β-Si3N4 (P63/m), Pd on Si's site, charge -2, spin 1, about Cs symmetry, nucleus: N with 2 Si at 1.65 Å and 1 Pd at 2.06 Å, 2.06 Å from the atom with the most spin
functional: r2SCAN on HSE06 geometries
remark: in a test radical the isotropic part was over 25% off the all-electron value
isotropic hyperfine parameter A$_{iso}$ of ¹⁴N: 23.8 MHz
¹⁴N anisotropic hyperfine constant b (A∥ = a + 2b): 4.67 MHz

w-AlN, complex formed by a S atom occupying a N lattice site and a S atom occupying a N lattice site, charge -1, spin 1/2, about Cs symmetry, nucleus: N with 4 Al at 1.83 to 1.89 Å, 1.89 Å from the atom with the most spin, mean of 2 alike
functional: DD-PBE0 on HSE06 geometries
isotropic hyperfine parameter A$_{iso}$ of ¹⁴N: 39.2 MHz
¹⁴N anisotropic hyperfine constant b (A∥ = a + 2b): 2.01 MHz
e²Qq/h (¹⁴N): -0.55 MHz
∫(ρ↑ − ρ↓) dV over the atom's Voronoi cell: 0.056 electrons

c-BN, complex formed by a Mg atom occupying a B lattice site and a C atom occupying a B lattice site, charge +1, spin 1/2, about Cs symmetry, nucleus: N with 3 B at 1.50 to 1.51 Å and 1 Mg at 1.83 Å, 3.02 Å from the atom with the most spin, mean of 2 alike
functional: r2SCAN on HSE06 geometries
remark: in a test radical the isotropic part was over 25% off the all-electron value
isotropic hyperfine parameter A$_{iso}$ of ¹⁴N: 2.14 MHz
¹⁴N anisotropic hyperfine constant b (A∥ = a + 2b): 2.59 MHz

wurtzite GaN, complex formed by a Be atom occupying a Ga lattice site and an Al atom occupying a Ga lattice site, charge 0, spin 1/2, about Cs symmetry, nucleus: N with 4 Ga at 1.95 Å, 2.99 Å from the atom with the most spin, mean of 2 alike
functional: r2SCAN on HSE06 geometries
remark: in a test radical the isotropic part was over 25% off the all-electron value
isotropic hyperfine parameter A$_{iso}$ of ¹⁴N: 4.60 MHz
¹⁴N anisotropic hyperfine constant b (A∥ = a + 2b): 2.79 MHz